Relaxed structures from a DFT study of Zn on Si's site near the interface of amorphous SiO2 on amorphous InGaZnO4

They can include metastable forms and reference structures, such as a clean host or a free molecule. Learned potentials proposed many of the starting structures, and made any amorphous part.

A periodic cell (Ga40In40O300Si69Zn41, charge -1, net moment 1 μB), relaxed in HSE06:
490
Lattice="11 11 0 -11 11 0 0 0 26.3236" pbc="T T T"
Si -1.474 9.884 0.037
O -3.994 12.564 0.107
O -4.525 15.29 0.11
O 7.62 10.015 0.203
Si 9.284 10.075 0.186
O -1.019 11.383 0.173
O -6.311 13.227 0.249
O -3.074 9.528 0.318
O -6.474 10.083 0.279
Zn -2.039 12.878 0.425
O 6.747 12.886 0.422
In 4.96 5.702 0.55
O 1.559 7.556 0.487
O 1.478 18.314 0.508
O 4.643 14.669 0.591
Zn 0.23 16.778 0.637
O -9.224 10.205 0.694
Ga 6.228 11.165 0.732
O 9.806 11.532 0.712
Zn 8.749 13.186 0.696
Zn 0.287 6.027 0.766
Ga -5.473 11.599 0.793
O 2.107 13.568 0.788
In -5.721 5.742 0.886
O 2.281 10.551 0.896
O 6.466 7.301 0.969
O 2.049 2.423 1.087
O -1.692 16.945 1.126
O -1.64 6.189 1.159
O -4.62 7.471 1.181
O -0.756 8.978 1.193
O -1.128 19.927 1.155
In 0.784 0.807 1.581
In -2.61 7.873 1.701
In -2.638 18.558 1.842
Ga 0.952 19.622 1.878
Ga 0.961 8.725 1.978
O -1.927 14.086 1.972
Zn 2.878 14.922 2.055
O 0.943 15.723 2.208
O -2.135 3.275 2.273
O 0.814 4.811 2.313
In 1.905 12.045 2.262
Zn 2.533 3.88 2.361
O -5.024 10.958 2.419
O 4.185 5.292 2.459
O 5.985 10.751 2.478
Zn -6.457 9.467 2.609
O 4.203 16.399 2.676
O -8.339 8.52 2.8
Zn 4.564 9.387 2.789
Ga -0.395 14.564 2.827
O 2.728 8.483 2.857
Ga -0.518 3.667 2.967
O -5.029 13.832 3.103
O -0.025 18.454 3.069
O 0.582 21.243 3.081
O 0.239 2.01 3.226
O 0.105 7.523 3.216
O 0.761 10.299 3.157
Zn -3.187 13.419 3.224
O 5.888 13.828 3.229
O -7.492 10.992 3.349
O 0.408 13.017 3.357
O 3.488 10.942 3.457
O 3.065 13.548 3.497
O 8.065 8.549 3.612
O -2.892 8.652 3.59
Zn 7.74 13.533 3.606
Zn 3.609 6.936 3.686
Zn -3.659 10.398 3.741
O -7.76 13.838 3.743
Ga -5.569 15.487 3.689
Zn 3.6 18.067 3.725
Ga 5.429 15.511 3.799
Zn 7.348 10.304 3.887
O -4.092 16.592 3.866
Zn 0.73 16.871 3.911
O -4.112 5.598 3.974
In -6.058 12.275 4.035
Zn 0.677 5.913 4.103
Ga -8.827 10.008 4.056
In 4.988 12.2 4.089
O -5.916 8.293 4.218
Ga 2.202 9.855 4.218
O -2.463 11.886 4.17
O 5.072 8.154 4.287
O 8.463 11.851 4.292
O -0.761 15.482 4.454
O -0.764 4.52 4.623
In -0.437 0.654 4.685
Zn -4.22 7.451 4.722
In -1.128 8.182 4.721
In -0.403 11.61 4.657
In -1.101 19.161 4.69
Zn 6.773 7.361 4.844
O 2.411 6.099 4.934
O 2.369 17.158 4.912
O -4.831 10.96 5.24
Ga 2.496 13.207 5.222
O 6.093 10.851 5.304
Ga -8.489 13.219 5.269
In -2.698 15.917 5.324
O -9.366 11.613 5.396
O -6.24 15.625 5.434
In -2.734 5.004 5.46
O 1.689 11.564 5.467
O 4.669 15.556 5.473
O -8.524 9.087 5.623
O -3.794 14.159 5.612
O 7.233 14.162 5.628
O -0.499 9.825 5.704
O -2.461 17.932 5.749
O -0.622 20.849 5.676
O -2.509 7.03 5.764
O 2.602 9.001 5.753
Zn -5.943 9.382 5.924
Zn 4.986 9.273 6.005
O -6.792 12.867 5.983
O 4.197 12.889 5.967
O 0.139 6.995 6.112
O 0.135 18.028 6.058
O -0.952 1.874 6.348
Ga 3.15 4.976 6.291
In -3.154 12.241 6.293
O -0.963 12.844 6.306
Zn -0.219 14.641 6.28
O 1.789 14.581 6.271
Ga 3.07 16.004 6.28
O 1.809 3.575 6.382
Zn -0.215 3.674 6.43
In 7.887 12.259 6.414
Ga 1.841 7.522 6.54
Ga 1.842 18.568 6.45
Ga -5.386 14.528 6.722
Ga 5.555 14.515 6.759
O -4.832 7.995 6.964
O 6.198 7.962 6.991
In -9.035 10.494 7.226
O -1.61 15.787 7.245
O -1.638 4.848 7.328
In 1.967 10.483 7.301
O -2.863 10.533 7.446
O 2.964 17.435 7.406
O 2.939 6.371 7.461
O -6.795 10.16 7.536
O 8.129 10.545 7.538
Ga -1.031 17.613 7.453
Ga -0.989 6.645 7.56
Zn -1.004 9.847 7.571
O 4.201 10.143 7.607
O -4.901 12.834 7.622
O 6.076 12.845 7.638
Zn -1.001 20.803 7.568
O -4.469 4.92 7.666
Ga -6.538 11.983 7.689
Ga 4.461 11.96 7.694
O -4.454 15.923 7.686
Ga -3.509 8.864 7.87
Ga 7.488 8.865 7.917
O -7.028 14.893 7.893
O 3.925 14.92 7.92
O 1.529 8.607 8.202
O -8.316 12.256 8.205
O 2.706 12.262 8.242
O -1.827 19.105 8.217
O 1.548 19.632 8.151
Zn -5.364 6.648 8.338
O -1.818 8.139 8.255
Zn -0.689 12.66 8.326
Zn -0.696 1.634 8.381
Ga 2.329 3.033 8.418
Zn 5.689 6.622 8.403
O -10.736 10.962 8.429
O 0.266 10.979 8.457
O -2.546 13.252 8.462
O 8.437 13.256 8.473
Ga 2.345 14.03 8.481
Ga -3.096 4.056 8.625
Ga -3.062 15.048 8.579
O 0.334 17.156 8.738
O 0.487 3.245 8.772
O 0.333 6.147 8.829
O 0.519 14.244 8.769
In 2.273 6.962 9.417
Ga -4.21 12.515 9.381
Ga 6.764 12.511 9.425
In 2.255 17.985 9.361
O -6.673 7.648 9.492
O 4.33 7.633 9.504
O -4.178 9.146 9.587
O 6.832 9.126 9.637
Ga -0.245 15.693 9.646
Ga -0.261 4.665 9.709
In -6.278 9.628 9.681
O -6.008 11.722 9.682
O 5.002 11.708 9.709
In 4.734 9.609 9.751
Zn -6.216 15.077 9.798
Zn 4.782 15.111 9.832
O -4.414 14.328 9.931
O 6.574 14.332 9.943
O -2.075 15.901 9.913
O -2.09 4.872 9.962
Zn 0.871 9.626 9.997
Zn 0.891 20.659 9.97
O -7.935 14.028 10.226
O 3.092 14.032 10.27
O -4.71 6.153 10.439
O -4.696 17.172 10.436
O 3.485 5.555 10.582
O 3.461 16.584 10.557
O -8.166 10.128 10.735
O 2.826 10.117 10.751
O -3.37 11.755 10.828
O 7.646 11.756 10.843
In -2.694 9.75 10.873
In 8.331 9.744 10.907
O -0.725 10.358 10.867
O 10.294 10.38 10.874
In -7.87 12.13 10.982
In 3.123 12.121 10.986
O 1.368 7.988 11.104
O 1.368 19.005 11.072
Ga -3.089 5.835 11.241
Ga -3.063 16.857 11.211
Ga -6.234 6.75 11.295
Ga 4.78 6.73 11.316
O 0.508 15.987 11.313
O 0.511 4.964 11.362
O -1.223 2.518 11.491
Zn 2.351 4.276 11.528
O -1.238 13.513 11.45
Zn 2.342 15.308 11.52
O -1.995 7.218 11.714
O -2.001 18.274 11.68
In -3.263 13.687 11.783
In 7.75 13.663 11.831
Ga -0.408 0.907 11.899
Ga -0.42 11.906 11.857
O 1.29 1.593 12.018
O 4.753 8.498 12.043
O 1.277 12.587 11.993
O -6.255 8.496 12.062
In 0.132 17.919 12.343
In 0.132 6.892 12.38
O -5.263 13.508 12.358
O 5.738 13.514 12.359
O -3.378 4.629 12.607
Zn -0.442 14.85 12.62
O -3.387 15.648 12.569
Zn -0.435 3.854 12.686
In -8.296 8.925 12.706
In 2.693 8.917 12.714
O -3.426 9.501 12.792
O 7.585 9.505 12.826
O 4.583 16.712 13.046
O 4.586 5.715 13.073
O -7.374 12.134 13.05
O 3.617 12.145 13.05
O 2.212 6.863 13.38
O -1.065 11.053 13.426
O 2.212 17.874 13.369
O 2.48 4.173 13.461
Zn -2.479 7.92 13.517
Ga -5.233 9.2 13.523
Ga 5.764 9.2 13.51
O 9.948 11.038 13.46
Si -5.869 12.54 13.535
Si 5.124 12.547 13.53
O 2.463 15.19 13.451
Zn -2.474 18.913 13.523
O -0.591 8.393 13.696
O 1.378 10.132 13.747
O -5.054 11.138 13.681
O 5.933 11.14 13.662
Zn -3.08 11.228 13.744
O -0.731 16.506 13.661
O -0.581 19.386 13.725
O -0.642 5.498 13.78
O -9.604 10.124 13.758
Zn 7.917 11.194 13.823
Si 3.138 5.628 13.89
In -5.024 15.219 13.882
In 5.966 15.234 13.896
Si 3.141 16.637 13.874
In 1.942 2.066 14.012
O -2.752 13.125 14.022
In 1.929 13.078 13.989
O 8.248 13.088 14.041
Si -0.153 9.88 14.14
O -0.117 13.694 14.145
O -0.119 2.675 14.185
Si -0.13 20.872 14.173
O -4.296 7.782 14.401
O 6.676 7.758 14.375
O -6.88 9.232 14.532
O 4.099 9.212 14.496
O -5.875 13.54 14.772
O 5.114 13.549 14.769
Si -1.514 2.544 15.007
Si -1.502 13.558 14.984
Si -1.202 16.474 15.204
Si -1.208 5.446 15.292
O -2.311 6.644 15.449
O -2.322 17.65 15.415
O -4.623 5.331 15.512
O 3.427 5.66 15.479
O -4.61 16.305 15.503
O 3.475 16.659 15.455
O -1.906 4.016 15.564
Si -3.956 6.747 15.62
O -1.841 15.038 15.567
Si -3.97 17.733 15.597
O -0.615 10.015 15.7
O -0.552 21.038 15.747
O -8.873 13.006 15.985
O 2.146 13.025 15.96
Si -6.899 9.696 16.098
Si 4.086 9.682 16.059
O 0.076 16.767 16.134
O -1.243 12.539 16.208
O -1.248 1.559 16.255
O 5.439 10.542 16.26
O -5.571 10.58 16.34
O -0.025 5.634 16.359
O 7.955 10.756 16.42
O -8.198 10.534 16.528
O 2.801 10.54 16.485
O -3.069 10.774 16.506
Si -1.462 11.002 16.649
Si 9.557 11.015 16.669
Si 3.628 5.108 16.992
O -4.317 7.424 17.036
O 6.661 7.413 17.009
O -6.55 14.743 16.992
O 4.467 14.755 17.033
Si 3.658 16.125 16.976
O 4.214 8.443 17.072
O -6.759 8.452 17.102
Si 2.53 12.02 17.123
Si 6.567 11.176 17.196
Si -8.493 12.011 17.16
Si -4.444 11.182 17.299
O 6.369 12.774 17.311
O -4.658 12.779 17.435
O 2.156 4.886 17.633
O 2.158 15.946 17.571
Si 0.653 16.524 17.608
Si 0.631 5.374 17.797
Si 5.275 7.501 17.84
O 4.487 6.105 17.945
Si -5.703 7.506 17.868
Si 5.043 13.534 17.885
Si -6.003 13.563 17.919
O 4.502 17.113 17.946
O 3.857 12.44 17.973
O -7.191 12.47 18.029
O -1.002 10.727 18.159
O 9.928 10.789 18.211
O -9.697 11.903 18.234
O 1.339 11.927 18.21
O 0.657 17.969 18.343
O -0.321 15.509 18.405
O 0.607 6.79 18.564
O -0.226 4.34 18.7
O 6.537 10.556 18.687
O -4.453 10.537 18.786
Si -0.019 11.688 19.016
Si 0.002 0.611 19.112
O -0.886 13.04 19.215
O -5.215 8.072 19.311
O 5.76 8.107 19.268
O 5.501 14.092 19.343
O -5.61 14.232 19.345
O -0.743 1.954 19.598
O 2.688 19.12 19.633
O 2.634 8.003 19.699
Si -0.565 14.542 19.668
Si 5.868 9.638 19.825
Si 1.315 18.276 19.773
Si -5.048 9.571 19.933
Si -0.459 3.467 20.038
Si 1.214 7.267 19.959
O 4.323 10.022 20.158
O -6.562 9.959 20.373
O -10.61 10.767 20.41
O 0.316 11.015 20.43
O 3.206 4.129 20.499
O 3.264 14.725 20.486
O 1.661 16.874 20.474
O 0.219 8.362 20.594
O 0.759 14.418 20.567
Si 4.861 14.784 20.637
Si -6.206 14.963 20.635
O -1.743 15.141 20.603
O 0.319 19.155 20.696
Si 3.383 8.893 20.828
O 5.248 16.348 20.818
O -1.694 4.023 20.946
O 5.359 5.465 20.869
Si -7.567 8.816 20.902
O 0.832 3.489 21.005
O 1.43 6.039 20.997
Si 1.921 15.396 21.037
O 6.677 9.803 21.197
O -4.185 9.639 21.291
Si 0.653 9.737 21.335
Si 1.952 4.56 21.402
Si 0.725 20.565 21.405
O 4.254 7.855 21.713
O 2.237 9.647 21.682
O -6.843 7.647 21.756
O -8.707 9.529 21.785
O -5.893 14.039 21.915
Si 5.209 6.594 22.017
O 5.307 14.003 21.966
Si -5.951 6.347 22.073
Si -2.086 14.951 22.167
O 6.707 7.106 22.274
O -3.295 13.902 22.291
Si -1.983 3.899 22.535
O -4.475 6.831 22.465
O 1.955 15.531 22.634
O -0.168 9.845 22.691
Si 6.823 10.315 22.733
O -4.828 11.773 22.693
O -2.059 7.935 22.819
Si -4.21 10.282 22.803
Si -4.729 13.364 22.786
O 7.807 13.868 22.792
O -0.068 20.753 22.772
O 8.421 10.504 22.944
O 6.175 11.779 22.934
O -2.476 16.355 22.869
O 2.364 4.543 22.979
O -0.788 14.457 22.987
Si 6.291 13.371 23.059
O -1.926 18.948 23.131
O -2.435 5.334 23.195
O -2.651 10.458 23.238
Si -3.056 17.811 23.24
O -0.627 3.497 23.31
Si -3.116 6.818 23.293
O 4.343 16.506 23.288
O 4.614 5.901 23.364
Si -1.497 9.348 23.418
Si -1.47 20.468 23.46
O 6.21 9.305 23.806
Si 2.891 16.011 23.841
O -4.979 9.4 23.897
Si 3.216 5.418 24.058
O -4.994 13.865 24.299
O 2.323 6.739 24.403
O 5.801 13.838 24.532
Si -0.536 14.536 24.587
O 2.203 17.276 24.572
O 2.956 14.741 24.842
O -3.529 17.702 24.801
Si -0.27 3.628 24.905
O -3.427 6.966 24.882
O 0.659 13.506 24.927
O -8.276 8.88 25.042
O -1.094 9.166 24.955
O 2.701 9.313 25.029
O -8.009 11.59 25.025
O -1.237 20.713 25.029
O 2.926 12.052 25.126
O -0.345 16.016 25.227
O -0.163 5.204 25.342
O -1.997 14.166 25.266
O 0.929 2.695 25.369
O 3.593 4.608 25.423
Zn -8.136 13.431 25.529
Si 2.18 13.465 25.495
O -1.734 3.28 25.581
Si 2.626 7.79 25.589
In 6.102 8.426 25.581
In -4.822 8.544 25.717
Si 2.641 18.39 25.656
In -2.331 5.346 25.771
In -2.59 16.106 25.849
Si -8.035 10.27 25.854
Si 3.162 10.624 25.88
Si -4.939 13.799 25.89
O -6.827 7.069 26.094
O 4.178 7.468 26.065
Si 5.946 14.195 26.099
O 4.789 10.399 26.198
O -4.167 4.556 26.303

A periodic cell (Ga40In40O300Si69Zn41, charge -2), relaxed in HSE06:
490
Lattice="11 11 0 -11 11 0 0 0 26.3236" pbc="T T T"
Si -1.475 9.896 0.048
O -4.059 12.566 0.094
O -4.565 15.282 0.139
O 7.638 9.983 0.208
Si 9.305 10.042 0.207
O -1.044 11.397 0.23
O -6.386 13.211 0.196
O -3.062 9.509 0.341
O -6.506 10.006 0.364
Zn -2.112 12.872 0.417
O 6.817 12.855 0.366
O 1.557 7.541 0.471
O 1.48 18.219 0.544
Zn -2.157 2.165 0.611
In 4.915 5.728 0.562
Zn 0.345 5.929 0.642
O 4.713 14.611 0.574
O -9.269 10.07 0.733
Ga 6.262 11.155 0.729
Zn 0.185 16.739 0.655
O 9.827 11.484 0.754
Ga -5.557 11.609 0.779
O 2.12 13.582 0.802
O 6.473 7.296 0.949
O 2.35 10.571 0.919
In 5.322 16.666 0.876
O 1.941 2.26 1.06
O -1.577 6.134 1.096
O -1.73 16.908 1.139
O -4.568 7.392 1.157
O -0.734 8.961 1.163
O -1.122 19.877 1.167
In -2.544 7.81 1.662
In -10.183 11.749 1.672
In -2.655 18.535 1.852
Ga 0.945 19.572 1.878
Ga 0.953 8.677 1.98
O -1.949 14.067 1.981
Zn 2.829 14.931 2.094
O -2.108 3.217 2.228
O 0.911 15.7 2.235
Zn 2.414 3.558 2.308
O 0.824 4.767 2.274
In 1.908 12.039 2.271
O -5.065 10.996 2.414
O 4.235 5.359 2.498
O 5.986 10.733 2.473
Zn -6.502 9.478 2.581
O 4.195 16.354 2.663
O -8.359 8.489 2.83
Zn 4.553 9.372 2.787
Ga -0.424 14.538 2.842
O 2.713 8.46 2.864
Ga -0.514 3.64 2.952
O 0.759 10.28 3.145
O -5.046 13.835 3.124
O -0.035 18.422 3.084
O 0.558 21.208 3.149
O 0.078 7.506 3.218
Zn -3.216 13.404 3.221
O 5.896 13.782 3.232
O 0.276 2.025 3.342
O -7.526 10.984 3.382
O 0.403 13 3.365
O -2.882 8.648 3.519
O 3.488 10.918 3.487
O 3.06 13.535 3.51
O 8.06 8.529 3.627
Zn 7.755 13.498 3.557
Zn 3.618 6.904 3.669
Zn -3.68 10.385 3.69
Ga -5.591 15.494 3.697
Zn 3.6 18.032 3.712
O -7.724 13.897 3.828
Ga 5.418 15.462 3.787
O -4.113 5.543 3.901
Zn 7.352 10.29 3.884
O -4.086 16.582 3.899
Zn 0.715 16.848 3.942
Zn 0.712 5.878 4.008
In -6.077 12.272 4.045
Ga -8.835 9.964 4.087
In 4.99 12.171 4.103
O -5.922 8.28 4.185
Ga 2.189 9.826 4.213
O -2.481 11.866 4.159
O 5.066 8.157 4.303
O 8.467 11.838 4.301
O -0.773 15.455 4.476
O -0.777 4.532 4.597
Zn -4.224 7.426 4.56
In -0.421 11.585 4.644
In -0.433 0.637 4.726
In -1.157 8.149 4.726
In -1.1 19.154 4.696
Zn 6.77 7.346 4.857
O 2.376 17.128 4.917
O 2.383 6.119 4.955
O -4.835 10.933 5.227
Ga 2.485 13.18 5.229
O 6.114 10.843 5.32
Ga -8.496 13.203 5.297
In -2.708 15.898 5.343
In -2.744 5.007 5.437
O 1.664 11.548 5.475
O -9.361 11.595 5.451
O 4.675 15.534 5.47
O -6.228 15.649 5.464
O -3.8 14.137 5.634
O 7.233 14.163 5.635
O -2.608 7.038 5.696
O -8.504 9.062 5.653
O -0.541 9.807 5.691
O -0.641 20.832 5.709
O 2.571 8.989 5.761
O -2.444 17.917 5.777
Zn -5.932 9.352 5.925
Zn 4.992 9.263 6.006
O -6.79 12.857 6.016
O 4.184 12.86 5.972
O 0.094 6.995 6.14
O 0.145 18.012 6.061
Ga 3.144 4.964 6.286
In -3.174 12.205 6.277
O -0.982 12.816 6.304
Zn -0.229 14.61 6.288
O 1.788 14.558 6.287
Ga 3.075 15.981 6.285
O -0.961 1.876 6.37
O 1.801 3.565 6.412
Zn -0.228 3.679 6.385
In 7.88 12.25 6.409
Ga 1.823 7.484 6.51
Ga 1.848 18.546 6.467
Ga -5.392 14.513 6.73
Ga 5.57 14.512 6.762
O -4.875 8.001 7.019
O 6.21 7.956 6.998
O -1.646 4.854 7.32
In -9.017 10.478 7.259
In 1.964 10.461 7.3
O -1.609 15.767 7.261
O 2.967 17.41 7.419
Ga -1.044 17.604 7.444
O 2.918 6.352 7.464
O -2.877 10.523 7.471
Ga -0.966 6.624 7.616
Zn -1.018 9.829 7.56
O 4.204 10.131 7.606
O -6.79 10.153 7.552
O 8.131 10.553 7.572
O -4.89 12.814 7.639
O 6.074 12.838 7.638
Zn -0.997 20.794 7.598
O -4.479 4.915 7.685
Ga -6.532 11.974 7.712
Ga 4.458 11.951 7.694
O -4.449 15.908 7.701
Ga -3.525 8.848 7.881
Ga 7.495 8.864 7.926
O -7.024 14.88 7.908
O 3.926 14.899 7.918
O 1.522 8.591 8.213
O -1.826 19.096 8.236
O 1.548 19.616 8.168
O -1.832 8.117 8.25
O -8.307 12.244 8.256
O 2.703 12.24 8.258
Zn -0.695 12.638 8.322
Zn -0.693 1.631 8.383
Ga 2.33 3.027 8.43
Zn -5.381 6.64 8.352
Zn 5.706 6.608 8.404
O 0.257 10.958 8.45
O -10.731 10.955 8.451
O -2.537 13.239 8.492
O 8.435 13.256 8.484
Ga 2.339 14.013 8.473
Ga -3.091 4.057 8.621
Ga -3.056 15.032 8.588
O 0.329 17.147 8.737
O 0.492 3.221 8.81
O 0.515 14.226 8.773
O 0.339 6.126 8.871
In 2.287 6.957 9.413
Ga -4.191 12.495 9.392
Ga 6.772 12.509 9.421
In 2.247 17.968 9.374
O -6.689 7.641 9.52
O 4.344 7.626 9.499
O -4.175 9.132 9.61
O 6.835 9.121 9.647
Ga -0.244 15.682 9.643
Ga -0.255 4.634 9.738
In -6.271 9.617 9.687
In 4.74 9.603 9.748
O -5.995 11.708 9.704
O 5.008 11.702 9.71
Zn -6.209 15.065 9.8
Zn 4.78 15.1 9.827
O -4.408 14.314 9.941
O 6.574 14.329 9.948
O -2.072 15.888 9.927
O -2.086 4.868 9.968
Zn 0.872 9.608 9.983
Zn 0.894 20.654 9.986
O -7.926 14.03 10.243
O 3.088 14.024 10.268
O -4.711 6.155 10.447
O -4.682 17.171 10.44
O 3.495 5.558 10.588
O 3.466 16.57 10.567
O -8.165 10.12 10.748
O 2.835 10.11 10.756
In -2.682 9.728 10.88
In 8.331 9.754 10.91
O -0.715 10.342 10.871
O 10.296 10.376 10.894
O -3.358 11.741 10.851
O 7.645 11.761 10.852
In -7.868 12.124 10.974
In 3.128 12.114 10.98
O 1.38 7.984 11.106
O 1.367 18.998 11.084
Ga -3.087 5.842 11.24
Ga -3.053 16.855 11.218
Ga -6.236 6.745 11.304
Ga 4.793 6.731 11.313
O 0.515 15.982 11.311
O 0.522 4.957 11.382
O -1.221 2.518 11.5
Zn 2.366 4.28 11.537
O -1.229 13.503 11.454
Zn 2.345 15.296 11.525
O -1.994 7.232 11.704
O -1.994 18.275 11.689
In -3.255 13.691 11.778
In 7.75 13.675 11.825
Ga -0.403 0.907 11.91
Ga -0.413 11.895 11.853
O 1.294 1.588 12.024
O 4.766 8.5 12.043
O 1.284 12.577 11.996
O -6.254 8.489 12.079
In 0.141 6.895 12.373
O -5.252 13.51 12.367
O 5.745 13.528 12.372
In 0.132 17.914 12.35
O -3.373 4.639 12.61
Zn -0.43 14.839 12.616
O -3.379 15.646 12.576
Zn -0.435 3.854 12.693
In -8.293 8.923 12.712
In 2.702 8.921 12.711
O -3.422 9.492 12.801
O 7.597 9.519 12.834
O -7.366 12.135 13.046
O 3.626 12.148 13.048
O 4.603 5.719 13.07
O 4.584 16.711 13.061
O 2.225 6.87 13.383
O -1.056 11.049 13.426
O 2.213 17.872 13.381
O 2.497 4.181 13.47
Zn -2.474 7.914 13.521
Ga -5.23 9.196 13.532
Ga 5.779 9.209 13.505
O 9.958 11.044 13.479
Si -5.863 12.537 13.537
Si 5.13 12.555 13.537
O 2.465 15.188 13.46
Zn -2.466 18.923 13.525
O -0.585 8.389 13.695
O -5.051 11.134 13.681
Zn -3.076 11.231 13.709
O 5.947 11.154 13.668
O -0.737 16.495 13.65
O -0.575 19.389 13.74
O -0.663 5.509 13.759
O -9.597 10.121 13.772
O 1.385 10.126 13.76
Zn 7.93 11.214 13.837
Si 3.157 5.638 13.889
In -5.017 15.215 13.885
In 5.972 15.239 13.903
Si 3.142 16.635 13.885
In 1.957 2.073 14.008
O -2.747 13.117 14.021
In 1.935 13.073 13.988
Si -0.148 9.875 14.144
O 8.264 13.11 14.06
O -0.101 2.688 14.193
O -0.111 13.688 14.151
Si -0.123 20.874 14.189
O -4.297 7.771 14.403
O 6.688 7.764 14.376
O -6.871 9.229 14.549
O 4.118 9.234 14.491
O -5.869 13.535 14.776
O 5.113 13.554 14.778
Si -1.493 2.563 15.02
Si -1.499 13.547 14.984
Si -1.203 16.462 15.194
Si -1.191 5.469 15.283
O -2.313 17.644 15.415
O -4.605 5.324 15.526
O 3.461 5.68 15.474
O -2.303 6.656 15.454
O -4.603 16.309 15.502
O 3.478 16.661 15.467
O -1.866 4.036 15.589
Si -3.948 6.746 15.627
O -1.843 15.028 15.563
Si -3.96 17.736 15.595
O -0.622 10.005 15.701
O -0.539 21.045 15.766
O -8.844 13.018 15.977
O 2.16 13.037 15.959
Si -6.887 9.703 16.11
Si 4.107 9.699 16.054
O 0.088 16.747 16.107
O -1.245 12.527 16.208
O -1.217 1.577 16.265
O 0.025 5.701 16.303
O -5.562 10.594 16.345
O 5.458 10.56 16.271
O 7.975 10.789 16.423
O -8.185 10.543 16.538
O 2.818 10.552 16.48
O -3.064 10.76 16.553
Si -1.458 10.992 16.661
Si 9.578 11.036 16.683
Si 3.656 5.126 16.985
O -4.304 7.43 17.04
O 6.68 7.42 17.008
O -6.529 14.758 16.988
Si 3.657 16.144 16.996
O -6.741 8.467 17.125
O 4.233 8.45 17.053
Si 2.542 12.029 17.121
O 4.451 14.765 17.055
Si 6.586 11.202 17.202
Si -8.471 12.028 17.157
Si -4.444 11.188 17.321
O 6.373 12.798 17.323
O -4.639 12.789 17.444
O 2.177 4.912 17.61
O 2.156 16.004 17.597
Si 0.634 16.534 17.597
Si 0.666 5.447 17.75
Si 5.292 7.519 17.836
O 4.507 6.122 17.945
Si -5.684 7.514 17.881
Si 5.042 13.547 17.902
Si -5.983 13.581 17.922
O 3.864 12.444 17.98
O -7.169 12.485 18.028
O 4.522 17.121 17.959
O -0.976 10.719 18.165
O 9.949 10.829 18.23
O -9.677 11.931 18.224
O 1.349 11.936 18.203
O 0.564 17.982 18.32
O -0.323 15.495 18.38
O 0.678 6.876 18.494
O -0.229 4.439 18.636
O 6.583 10.579 18.689
O -4.494 10.551 18.812
Si -0.005 11.697 19.013
Si 0.019 0.685 19.11
O -0.884 13.041 19.201
O -5.194 8.069 19.327
O 5.772 8.139 19.257
O -5.593 14.258 19.342
O 5.487 14.097 19.367
O -0.719 2.048 19.536
O 2.678 8.125 19.647
O 2.601 19.091 19.607
Si -0.548 14.539 19.655
Si 5.916 9.661 19.829
Si 1.183 18.324 19.759
Si 1.277 7.349 19.895
Si -0.49 3.573 19.974
Si -5.084 9.574 19.953
O 4.388 10.088 20.186
O 3.263 15.011 20.345
O -6.621 9.911 20.352
O -10.591 10.896 20.443
O 0.338 11.057 20.438
O 3.18 4.08 20.455
O 0.799 14.41 20.527
O 1.418 16.943 20.55
O 0.259 8.411 20.555
Si 4.831 14.827 20.635
Si -6.228 14.98 20.623
O -1.712 15.14 20.601
O 0.205 19.286 20.61
O -1.806 4.106 20.771
Si 3.42 8.962 20.821
O 5.293 5.498 20.851
O 1.534 6.124 20.912
Si -7.633 8.771 20.871
O 5.411 16.318 20.908
O 0.762 3.647 20.984
Si 1.882 15.476 21.007
O 6.757 9.784 21.186
O -4.247 9.675 21.322
Si 0.679 9.771 21.33
Si 1.969 4.63 21.362
Si 0.683 20.637 21.388
O -6.932 7.568 21.693
O 4.275 7.903 21.69
O 2.264 9.698 21.679
O -8.755 9.495 21.766
O -5.896 14.075 21.908
Si 5.216 6.631 22.003
O 5.047 13.942 21.965
Si -5.95 6.361 22.095
O 6.735 7.103 22.221
Si -2.07 14.963 22.164
Si -2.157 3.975 22.348
O -3.3 13.938 22.282
O -4.561 7.02 22.529
O 7.609 13.958 22.556
O 2 15.501 22.602
O -0.157 9.861 22.677
Si 6.821 10.318 22.724
O -4.842 11.819 22.707
O -2.077 7.992 22.802
Si -4.221 10.333 22.829
O 6.127 11.769 22.84
Si -4.736 13.411 22.789
O -2.433 16.384 22.841
O -0.097 20.81 22.76
O 2.421 4.659 22.917
O -2.581 5.395 23.031
O 8.4 10.548 23.016
Si 6.165 13.364 22.971
O -0.785 14.452 22.995
O -0.833 3.552 23.121
O -1.937 18.985 23.119
O -2.645 10.516 23.198
Si -3.045 17.825 23.216
Si -3.154 6.891 23.27
O 4.355 16.507 23.304
O 4.653 5.98 23.374
Si -1.501 9.398 23.399
Si -1.478 20.497 23.479
O 6.192 9.303 23.781
Si 2.904 15.984 23.832
O -4.954 9.479 23.968
Si 3.242 5.493 24.053
O -4.991 13.927 24.293
O 2.339 6.82 24.366
O 5.794 13.788 24.486
Si -0.554 14.537 24.601
O 2.18 17.221 24.568
Si -0.257 3.642 24.652
O 1.042 2.813 24.763
O 2.973 14.724 24.838
O -3.531 17.701 24.772
O -3.386 6.977 24.874
O -1.108 9.232 24.938
O 2.685 9.358 25.033
O -8.023 11.436 25.048
O 0.653 13.523 24.954
O -1.209 20.693 25.047
O -8.272 8.772 25.073
O 2.923 12.068 25.125
O -0.186 5.222 25.17
O -0.379 16.02 25.232
O -2.018 14.16 25.264
O 3.625 4.761 25.445
O -1.635 3.241 25.497
Si 2.18 13.472 25.508
Si 2.631 7.831 25.586
In 6.103 8.423 25.564
Zn -8.383 13.225 25.579
In -2.288 5.307 25.7
In -4.78 8.527 25.741
Si 2.636 18.288 25.69
Si -8.068 10.146 25.909
Si 3.191 10.649 25.882
Si -5.007 13.811 25.884
In -2.646 16.095 25.855
Si 5.994 14.15 26.047
O -6.84 6.964 26.128
O 4.175 7.548 26.096
O -4.122 4.517 26.21
O 4.822 10.431 26.163
